First-principles data

| crystal | symmetry | functional | remark | result |
|---|---|---|---|---|
| La2Ni2GeSi | P-6m2, No. 187 | r²SCAN | metallic, and in good metals electrons carry most of the heat | PBEsol Wiedemann-Franz electronic thermal conductivity κ_el at 300 K 13 W m-1 K-1; bulk modulus divided by modulus of rigidity 3.09; speed of sound (longitudinal) 4.53 km/s; shear sound velocity 2.15 km/s; v_m 2.42 km/s; θ_Debye 261 K; glass limit of κ_lat 0.65 W m-1 K-1 |
| K4GeO4 | P2_1/c, No. 14 | r²SCAN | - | elastic stiffness constant C11 63.0 GPa; elastic stiffness constant C12 27.7 GPa; elastic stiffness constant C13 25.2 GPa; elastic stiffness constant C22 66.0 GPa; elastic stiffness constant C23 18.1 GPa; elastic stiffness constant C33 61.2 GPa |
| intermetallic Fe4Al3 | I4/mmm, No. 139 | r²SCAN | - | d(log moment)/d(log volume) 0.65; bulk modulus (K) 140 GPa |
| intermetallic Pt4InSn12 | Im-3, No. 204 | r²SCAN | - | average volume per atom 25.2 Å³/atom |
| scandium tungsten boride (ScWB4) | P6/mmm, No. 191 | r²SCAN | - | minimum B–B interatomic distance 1.77 Å; first-neighbor distance r(W–B) 2.41 Å; first-neighbor distance r(Sc–B) 2.49 Å |
| yttrium indium sulfide (YInS3) | Ama2, No. 40 | r²SCAN+rVV10 | - | electric field gradient V_zz at Y -1.23 ×10²¹ V/m²; Y quadrupolar asymmetry parameter η_Q 0.48; electric field gradient V_zz at In 10.4 ×10²¹ V/m²; In quadrupolar asymmetry parameter η_Q 0.30; magnitude of the In quadrupole coupling constant 195 MHz; highest nuclear quadrupole resonance frequency of indium 32.3 MHz |
| intermetallic SnBi | Fmmm, No. 69 | r²SCAN+rVV10 | - | bare plasma frequency ω_pl 7.22 eV; root-mean-square Fermi velocity 11.4 ×10⁵ m/s; ρ_0 × λ 11.4 ×10⁻¹⁶ Ω m²; ω_p,min 6.29 eV; Drude plasma energy (maximum over directions) 7.93 eV; ρλ along the most favorable axis 9.53 ×10⁻¹⁶ Ω m² |
| C14H14CuN2O6 | P-1, No. 2 | HSE | - | theoretical minimum direct energy gap 3.86 eV |